r2SCAN ΔSCF on r2SCAN+rVV10 geometries gives an O atom (in C5HF6O2; bonded to C, and to Hf of the surface) of reacted hexafluoroacetylacetone (enol) (split into C5HF6O2 (on Hf) and H (on O)) on aminated m-HfO2(001) surface with bridging NH2 and bridging OH coverages of 3.8 and 3.8 nm⁻², respectively (coverage 0.95 per nm²) (remark: its lab check passed, but had no case like this; the surface is metastable, as it has a lower form; other products may be lower) a BE(O 1s) relative to E_vac of the surface prior to adsorption (single-line experimental calibration) of 536.40 eV, an EB(O 1s) − EB(substrate O 1s) of 1.69 eV, an initial-state contribution to the substrate-referenced oxygen 1s binding-energy shift of 0.98 eV and a ΔBE_final(O 1s) vs. substrate peak of 0.71 eV.